crystal; case; functional; remark; solution energy (taking up rutile TiO2 and giving off monoclinic HfO2) [eV per Ti]; change on doping in the vacuum-level step (face near the dopants minus far face) [eV]
slab model of the monoclinic HfO2 (111) surface (P21/c, free-standing, 6 cation layers); without passivation, 1 Ti_Hf per 49 Å² cell, dopants in the first subsurface cation plane; r²SCAN on r²SCAN+rVV10 geometries; not checked against measurements; 0.163; 0.13